First-principles data

| Compound | Space group | Theory | Surface energy [J/m²] |
|---|---|---|---|
| LiCs₂SbCl₆(221) slab | Fm3̄m, #225 | r2SCAN+rVV10 | 0.30 |